Calculated properties

compound; symmetry; system; method; remark; result
cesium strontium manganese bromide Cs2SrMnBr6; P-3m1; -; LDA; -; largest local spin magnetic moment μ_spin 4.267 Bohr magnetons
platinum manganese selenide PtMnSe4; P2/m; -; HSE06; not the ground state; largest local spin magnetic moment μ_spin 3.821 Bohr magnetons
LiRuF6; P312; +1.2% biaxial strain in the (0001) plane; PBEsol; -; "largest local spin magnetic moment μ_spin 1.716 Bohr magnetons; strain energy 0.575 meV/atom; mean biaxial stress (tension positive) 0.616 GPa"
cobalt lead iodide CoPb2I6; C2/m; -; HSE06; -; largest local spin magnetic moment μ_spin 2.633 Bohr magnetons